In$_{2}$AlGa$_{2}$P$_{4}$As (Cm), uniaxial strain ε = -1.2% along [100] by r2SCAN -> volume 23 Å³/atom
Cr$_{3}$Hf$_{2}$Ta$_{3}$C$_{8}$ (P2/m) by PBEsol -> formation energy -0.4 eV/atom
ScInS$_{2}$ (P6$_{3}$/mmc), +0.5% (10$\bar{1}$0) biaxial strain by DD-r²SCANH+SOC -> calculated band gap 1.1 eV
HfSnS$_{4}$ (P$\bar{3}$m1) by LDA (remark: doubtful) -> hole mass (harmonic mean over directions) 2.017 m_e
Ca$_{3}$Mg (Cmcm) by r2SCAN -> density of states within about 0.2 eV of the Fermi level 1.091 states/eV per atom
Co$_{2}$NiAl$_{4}$ (R$\bar{3}$m) by optPBE-vdW -> formation energy -0.5 eV/atom
SiH$_{8}$ (I$\bar{4}$m2) by LDA -> volume 8 Å³/atom
Mg$_{2}$Pt$_{4}$AlGa$_{3}$ (C2/c) by PBEsol -> volume 17 Å³/atom
Rh$_{3}$IrAl$_{4}$ (P4/mmm) by LAK -> volume 14 Å³/atom
Hf$_{4}$TiC$_{5}$ (R$\bar{3}$m), at the lattice parameters of Ta$_{4}$TiC$_{5}$ by HSE06 -> calculated band gap 0.0 eV
In$_{3}$GaN$_{2}$As$_{2}$ (Pmm2) by PET-MAD-S 1.6 (machine-learned potential) -> shear modulus (Hill average) 36.82 GPa, Young's modulus (Hill average) 97.10 GPa, Poisson's ratio (Hill average) 0.319, Vickers hardness (empirical estimate) 5.559 GPa, longitudinal speed of sound in a polycrystal 4.750 km/s, transverse speed of sound in a polycrystal 2.451 km/s
Ga$_{7}$AlTeSe$_{7}$ (P3m1) by r²SCAN+D3(BJ) -> calculated smallest direct gap 1.096 eV
Ti$_{3}$SiC$_{4}$ (P$\bar{6}$m2) by GFN1-xTB (tight binding) (remark: without LO-TO splitting) -> highest zone-center phonon frequency 684 cm-1
MnRu$_{2}$Li (R$\bar{3}$m), P = 3 GPa by PBEsol+DMFT -> largest lasting moment of a d shell in the paramagnet 1.334 μB, largest instantaneous moment of a d shell 2.378 μB, mass enhancement of the quasiparticles 2.093
ZnSnBr$_{6}$ (R$\bar{3}$) by PBEsol -> formation energy -0.8 eV/atom
Cs$_{2}$SnF$_{6}$ (Fm$\bar{3}$m) by PET-MAD-S 1.6+D3(BJ) (machine-learned potential) -> shear modulus (Hill average) 18.72 GPa, Young's modulus (Hill average) 42.28 GPa, elastic constant C11 43.46 GPa, elastic constant C12 6.80 GPa, elastic constant C44 18.98 GPa, Poisson's ratio (Hill average) 0.129